Calculated properties

- thermal ALD of NiSi on Ni/Si-terminated NiSi(010) (axes b < a < c) from Ni(dmap)2, then SiCl4, then H2, doses: 10 Pa for 2 s then 100 Pa for 10 s then 100 Pa for 10 s, with 5 s purges, dmap: 1-dimethylamino-2-propoxide: a mean-field microkinetic model on optB88-vdW//rev-vdW-DF2 (worse than guessing on published processes) (remark: this model missed its lab check; growth from the precursor alone may be false; the precursor already loosens a ligand as it lands; the model has no sink for the precursor's carbon, so any that stays limits growth; saturation is unsure, as dense layers rebuild the surface; unlimited, CVD-like growth from an endless supply of gas, off the film's composition, with solid SiO2 favoured; not yet steady) net per-cycle Ni growth at 300 °C 2.5 atoms/nm², net per-cycle Si growth at 300 °C 0.017 atoms/nm²